Relaxed structures from a DFT study of these cases:
- a 2-atom Mg cluster on monolayer 1T-SnS2
- a single Mg adatom on monolayer 1T-SnS2
- a 3-atom Mg cluster on monolayer 1T-SnS2

They can include metastable forms and reference structures, such as a clean host or a free molecule. Learned potentials proposed many of the starting structures, and made any amorphous part.

A slab (MgS32Sn16), relaxed in r2SCAN+rVV10:
49
Lattice="14.6212 0 0 7.3106 12.6623 0 0 0 21.4" pbc="T T F"
S 7.087 8.312 1.835
S 11.19 8.312 1.834
S 9.138 11.866 1.834
S 3.66 2.12 2.018
S 7.323 2.103 2.011
S 10.953 2.103 2.011
S 14.617 2.12 2.018
S 5.477 5.268 2.018
S 9.138 5.288 2.035
S 12.799 5.267 2.018
S 16.449 5.276 1.998
S 14.632 8.441 2.018
S 18.266 8.441 2.018
S 12.783 11.601 2.035
S 16.449 11.622 2.011
S 20.114 11.601 2.035
Sn 9.138 9.497 2.72
Sn 3.66 0.019 3.49
Sn 7.318 0.004 3.489
Sn 10.958 0.004 3.489
Sn 14.616 0.019 3.49
Sn 5.485 3.164 3.478
Sn 9.138 3.157 3.489
Sn 12.791 3.164 3.478
Sn 16.449 3.179 3.475
Sn 7.297 6.317 3.49
Sn 10.98 6.317 3.49
Sn 14.633 6.325 3.475
Sn 18.265 6.325 3.475
Sn 12.813 9.492 3.49
Sn 16.449 9.499 3.478
Sn 20.085 9.492 3.491
S 1.828 1.052 4.946
S 5.49 1.077 4.945
S 12.787 1.077 4.946
S 3.644 4.227 4.949
S 7.295 4.204 4.946
S 10.981 4.204 4.946
S 14.632 4.227 4.949
S 5.486 7.388 4.946
S 12.791 7.388 4.946
S 16.449 7.373 4.949
S 14.644 10.547 4.945
S 18.254 10.547 4.946
S 9.138 1.055 4.962
S 9.139 7.106 5.104
S 7.068 10.693 5.104
S 11.21 10.693 5.104
Mg 9.139 9.497 5.449

A slab (MgS32Sn16), relaxed in PBEsol:
49
Lattice="14.5828 0 0 7.2914 12.629 0 0 0 21.3437" pbc="T T F"
S 7.062 8.287 1.822
S 11.167 8.287 1.822
S 9.114 11.842 1.822
S 3.65 2.112 1.997
S 7.307 2.096 1.998
S 10.922 2.096 1.998
S 14.579 2.112 1.997
S 5.464 5.255 1.997
S 9.114 5.273 2.02
S 12.765 5.255 1.997
S 16.405 5.262 1.975
S 14.591 8.419 1.997
S 18.22 8.419 1.997
S 12.75 11.571 2.02
S 16.405 11.594 1.998
S 20.061 11.571 2.02
Sn 9.114 9.472 2.728
Sn 3.649 0.022 3.479
Sn 7.298 0.004 3.485
Sn 10.93 0.004 3.485
Sn 14.579 0.022 3.479
Sn 9.114 3.15 3.485
Sn 5.47 3.156 3.469
Sn 12.758 3.156 3.469
Sn 16.406 3.17 3.461
Sn 7.275 6.3 3.479
Sn 10.954 6.3 3.479
Sn 14.594 6.308 3.461
Sn 18.217 6.308 3.461
Sn 12.78 9.464 3.479
Sn 16.405 9.474 3.469
Sn 20.031 9.464 3.479
S 1.823 1.052 4.944
S 5.471 1.072 4.947
S 12.757 1.072 4.946
S 3.632 4.217 4.944
S 7.276 4.197 4.946
S 10.952 4.197 4.946
S 14.596 4.217 4.944
S 5.469 7.367 4.944
S 12.76 7.367 4.944
S 16.406 7.352 4.944
S 14.601 10.517 4.947
S 18.21 10.517 4.946
S 9.114 1.052 4.966
S 9.114 7.083 5.098
S 7.045 10.666 5.098
S 11.183 10.666 5.099
Mg 9.114 9.472 5.463

A slab (MgS32Sn16), relaxed in rev-vdW-DF2:
49
Lattice="14.7316 0 0 7.3658 12.7579 0 0 0 21.5616" pbc="T T F"
S 7.131 8.37 1.841
S 11.284 8.37 1.84
S 9.207 11.967 1.84
S 3.688 2.137 2.023
S 7.38 2.118 2.022
S 11.034 2.118 2.022
S 14.727 2.137 2.023
S 5.518 5.306 2.023
S 9.207 5.328 2.046
S 12.897 5.306 2.023
S 16.573 5.316 2.002
S 14.743 8.504 2.023
S 18.403 8.504 2.023
S 12.88 11.689 2.046
S 16.573 11.712 2.022
S 20.266 11.689 2.046
Sn 9.207 9.569 2.745
Sn 3.685 0.022 3.514
Sn 7.373 0.004 3.519
Sn 11.041 0.004 3.519
Sn 14.729 0.022 3.514
Sn 5.526 3.189 3.506
Sn 9.207 3.181 3.52
Sn 12.889 3.189 3.506
Sn 16.573 3.204 3.499
Sn 7.348 6.366 3.514
Sn 11.067 6.366 3.514
Sn 14.744 6.372 3.499
Sn 18.402 6.372 3.499
Sn 12.911 9.559 3.514
Sn 16.573 9.57 3.506
Sn 20.235 9.559 3.514
S 1.841 1.063 4.991
S 5.527 1.083 4.992
S 9.207 1.063 5.013
S 12.887 1.083 4.992
S 7.351 4.24 4.992
S 11.064 4.24 4.992
S 3.67 4.26 4.994
S 14.745 4.26 4.994
S 5.524 7.442 4.991
S 12.89 7.442 4.991
S 16.573 7.427 4.994
S 14.75 10.625 4.992
S 18.396 10.625 4.992
S 9.207 7.17 5.146
S 7.13 10.768 5.146
S 11.285 10.768 5.146
Mg 9.207 9.569 5.513

A slab (Mg2S32Sn16), relaxed in r2SCAN+rVV10:
50
Lattice="14.6212 0 0 7.3106 12.6623 0 0 0 21.4" pbc="T T F"
S 10.659 2.288 1.416
S 14.818 1.94 1.93
S 12.793 5.448 1.877
S 16.298 11.523 1.876
S 20.351 11.525 1.93
S 3.655 2.119 2.025
S 7.282 2.102 2.02
S 5.462 5.288 1.998
S 9.132 5.307 2.02
S 16.442 5.256 2.03
S 7.303 8.437 2.024
S 10.967 8.443 2.013
S 14.622 8.441 2.021
S 18.291 8.459 2.029
S 12.794 11.606 2.012
S 9.129 11.612 2.096
Sn 10.984 0.125 2.708
Sn 12.693 3.084 2.707
Sn 7.287 0.001 3.495
Sn 1.842 3.159 3.515
Sn 5.463 3.176 3.481
Sn 9.09 3.193 3.457
Sn 3.657 6.33 3.488
Sn 7.291 6.344 3.481
Sn 14.626 6.328 3.486
Sn 10.954 6.351 3.495
Sn 5.496 9.488 3.513
Sn 9.151 9.492 3.493
Sn 12.79 9.499 3.473
Sn 16.453 9.493 3.484
Sn 10.976 12.654 3.493
Sn 7.322 12.656 3.672
S 7.275 4.242 4.924
S 12.792 7.373 4.944
S 16.435 7.395 4.932
S 14.631 10.558 4.944
S 5.465 1.042 4.952
S 1.897 1.068 5.005
S 3.674 4.224 4.959
S 5.488 7.369 4.958
S 9.141 7.409 4.952
S 7.332 10.484 5.004
S 10.996 10.535 4.968
S 8.902 1.214 5.086
S 10.709 4.343 5.085
S 14.844 4.361 5.086
S 18.266 10.289 5.084
Mg 10.986 0.001 5.454
Mg 12.803 3.148 5.453
S 13.196 0.823 5.73

A slab (Mg2S32Sn16), relaxed in PBEsol:
50
Lattice="14.5828 0 0 7.2914 12.629 0 0 0 21.3437" pbc="T T F"
S 10.623 2.286 1.414
S 14.786 1.924 1.921
S 12.761 5.441 1.858
S 16.25 11.487 1.858
S 20.309 11.493 1.922
S 3.642 2.118 2.007
S 7.261 2.094 2.001
S 16.404 5.241 2.022
S 5.445 5.275 1.987
S 9.109 5.294 2
S 7.278 8.416 2.006
S 10.938 8.42 1.985
S 14.579 8.422 1.995
S 18.246 8.432 2.022
S 12.76 11.576 1.986
S 9.091 11.59 2.072
Sn 10.956 0.121 2.706
Sn 12.665 3.079 2.705
Sn 9.066 3.185 3.439
Sn 1.838 3.149 3.509
Sn 5.449 3.167 3.476
Sn 3.649 6.312 3.491
Sn 7.273 6.326 3.475
Sn 10.927 6.338 3.478
Sn 14.588 6.317 3.473
Sn 5.484 9.463 3.508
Sn 9.126 9.469 3.477
Sn 12.752 9.476 3.456
Sn 16.405 9.466 3.473
Sn 10.946 12.621 3.477
Sn 14.558 12.626 3.479
Sn 7.307 12.62 3.668
S 5.454 1.034 4.949
S 7.267 4.224 4.927
S 9.123 7.389 4.949
S 12.757 7.359 4.937
S 16.391 7.376 4.937
S 14.587 10.53 4.938
S 1.894 1.067 5.009
S 3.66 4.209 4.966
S 5.476 7.354 4.965
S 7.314 10.455 5.008
S 10.965 10.508 4.962
S 8.876 1.213 5.074
S 10.679 4.335 5.073
S 14.809 4.356 5.083
S 18.214 10.256 5.082
Mg 10.953 0 5.457
Mg 12.769 3.143 5.456
S 13.165 0.819 5.723

A slab (Mg2S32Sn16), relaxed in rev-vdW-DF2:
50
Lattice="14.7316 0 0 7.3658 12.7579 0 0 0 21.5616" pbc="T T F"
S 10.738 2.305 1.425
S 14.938 1.951 1.938
S 12.893 5.501 1.876
S 16.413 11.6 1.875
S 20.511 11.606 1.939
S 3.682 2.139 2.035
S 7.332 2.117 2.028
S 5.503 5.328 2.013
S 9.199 5.35 2.028
S 16.571 5.295 2.046
S 7.354 8.5 2.035
S 11.049 8.508 2.012
S 14.728 8.507 2.022
S 18.431 8.518 2.045
S 12.888 11.694 2.012
S 9.194 11.703 2.098
Sn 11.064 0.119 2.727
Sn 12.795 3.115 2.726
Sn 1.856 3.182 3.545
Sn 5.505 3.2 3.515
Sn 9.16 3.216 3.476
Sn 3.687 6.377 3.525
Sn 7.347 6.391 3.514
Sn 11.04 6.402 3.513
Sn 14.737 6.381 3.509
Sn 5.538 9.559 3.544
Sn 9.22 9.564 3.515
Sn 12.883 9.572 3.494
Sn 16.573 9.563 3.509
Sn 11.059 12.749 3.516
Sn 14.707 12.754 3.514
Sn 7.382 12.749 3.697
S 5.511 1.044 4.997
S 3.698 4.253 5.013
S 7.341 4.267 4.974
S 5.531 7.428 5.013
S 12.887 7.433 4.986
S 9.217 7.464 4.997
S 16.558 7.451 4.982
S 11.078 10.614 5.011
S 14.738 10.638 4.987
S 1.912 1.077 5.054
S 8.97 1.22 5.127
S 10.794 4.379 5.127
S 14.958 4.401 5.136
S 18.4 10.362 5.135
S 7.389 10.563 5.053
Mg 12.901 3.182 5.504
Mg 18.426 12.753 5.505
S 13.28 0.839 5.766

A slab (Mg3S32Sn16), relaxed in r2SCAN+rVV10:
51
Lattice="14.6212 0 0 7.3106 12.6623 0 0 0 21.4" pbc="T T F"
S 5.484 4.976 1.504
S 7.572 8.593 1.505
S 18.017 8.593 1.504
S 3.634 2.102 2.031
S 7.333 2.102 2.032
S 9.246 5.214 1.959
S 16.341 5.214 1.957
S 10.985 8.427 2.032
S 14.603 8.427 2.031
S 9.135 11.631 2.032
S 12.794 11.607 1.998
S 16.452 11.631 2.032
S 20.104 11.731 1.959
S 10.971 2.114 2.051
S 14.616 2.113 2.05
S 12.793 5.27 2.05
Sn 3.781 6.404 2.767
Sn 7.185 6.404 2.768
Sn 5.483 9.352 2.768
Sn 0.005 0.005 3.524
Sn 10.96 0.005 3.524
Sn 5.483 3.148 3.451
Sn 1.826 3.158 3.522
Sn 9.14 3.158 3.524
Sn 12.794 3.166 3.505
Sn 10.973 6.333 3.524
Sn 14.614 6.334 3.522
Sn 9.154 9.506 3.453
Sn 12.793 9.509 3.495
Sn 16.433 9.505 3.451
Sn 10.976 12.656 3.495
Sn 14.61 12.656 3.495
S 5.482 1.042 4.935
S 10.978 10.559 4.936
S 14.609 10.558 4.935
S 12.793 1.048 4.982
S 1.815 1.063 4.966
S 9.15 1.062 4.967
S 10.959 4.224 4.982
S 14.627 4.224 4.981
S 12.794 7.371 4.966
S 3.682 3.987 5.065
S 7.283 3.987 5.066
S 9.327 7.527 5.067
S 16.26 7.526 5.065
S 7.526 10.646 5.067
S 18.06 10.645 5.066
Mg 3.712 6.364 5.605
Mg 7.255 6.364 5.606
Mg 5.483 9.431 5.606
S 5.483 7.387 6.803

A slab (Mg3S32Sn16), relaxed in PBEsol:
51
Lattice="14.5828 0 0 7.2914 12.629 0 0 0 21.3437" pbc="T T F"
S 5.468 4.948 1.498
S 7.563 8.576 1.499
S 17.957 8.576 1.498
S 9.227 5.197 1.936
S 16.293 5.197 1.936
S 20.051 11.707 1.936
S 3.625 2.096 2.014
S 7.312 2.096 2.014
S 10.943 2.108 2.026
S 14.576 2.108 2.026
S 12.76 5.255 2.027
S 10.955 8.405 2.014
S 14.564 8.406 2.014
S 9.111 11.599 2.014
S 12.76 11.576 1.992
S 16.409 11.599 2.014
Sn 3.77 6.386 2.77
Sn 7.167 6.386 2.77
Sn 5.468 9.329 2.77
Sn 5.468 3.141 3.436
Sn 9.128 9.48 3.437
Sn 16.391 9.48 3.436
Sn 0.003 0.007 3.508
Sn 10.933 0.007 3.508
Sn 1.819 3.151 3.507
Sn 9.118 3.151 3.508
Sn 12.76 3.157 3.491
Sn 10.945 6.314 3.508
Sn 14.575 6.314 3.507
Sn 12.76 9.482 3.494
Sn 10.946 12.624 3.494
Sn 14.574 12.624 3.494
S 5.468 1.051 4.94
S 10.939 10.525 4.94
S 14.581 10.525 4.94
S 12.76 1.048 4.975
S 1.804 1.063 4.966
S 9.133 1.063 4.966
S 10.933 4.212 4.975
S 14.587 4.212 4.974
S 12.76 7.345 4.966
S 3.674 3.976 5.06
S 7.263 3.976 5.06
S 9.303 7.509 5.06
S 16.217 7.509 5.06
S 7.509 10.616 5.06
S 18.011 10.616 5.06
Mg 3.707 6.35 5.612
Mg 7.23 6.35 5.612
Mg 5.469 9.401 5.612
S 5.469 7.367 6.836

A slab (Mg3S32Sn16), relaxed in rev-vdW-DF2:
51
Lattice="14.7316 0 0 7.3658 12.7579 0 0 0 21.5616" pbc="T T F"
S 5.524 5.006 1.505
S 7.634 8.66 1.505
S 18.146 8.66 1.504
S 3.661 2.114 2.046
S 7.388 2.114 2.045
S 9.329 5.246 1.952
S 16.451 5.245 1.952
S 11.071 8.493 2.046
S 14.71 8.492 2.046
S 9.207 11.72 2.046
S 12.89 11.695 2.016
S 16.574 11.72 2.045
S 20.257 11.835 1.952
S 11.055 2.13 2.053
S 14.725 2.13 2.053
S 12.89 5.308 2.053
Sn 3.801 6.447 2.781
Sn 7.247 6.447 2.781
Sn 5.524 9.432 2.781
Sn 0.003 0.008 3.547
Sn 11.046 0.008 3.547
Sn 5.524 3.176 3.475
Sn 9.212 3.183 3.547
Sn 12.89 3.19 3.529
Sn 16.567 3.183 3.547
Sn 11.057 6.378 3.547
Sn 14.723 6.377 3.547
Sn 9.219 9.575 3.475
Sn 12.89 9.582 3.534
Sn 16.561 9.575 3.474
Sn 11.06 12.751 3.534
Sn 14.72 12.752 3.534
S 1.822 1.074 5.015
S 5.524 1.064 4.988
S 9.227 1.074 5.014
S 12.89 1.059 5.028
S 11.045 4.255 5.028
S 14.734 4.254 5.029
S 12.89 7.42 5.015
S 11.047 10.631 4.988
S 14.732 10.631 4.988
S 3.708 4.016 5.115
S 7.34 4.016 5.116
S 9.4 7.583 5.116
S 16.381 7.583 5.115
S 7.584 10.729 5.116
S 18.196 10.728 5.115
Mg 3.733 6.408 5.654
Mg 7.317 6.408 5.654
Mg 5.524 9.512 5.654
S 5.525 7.443 6.84
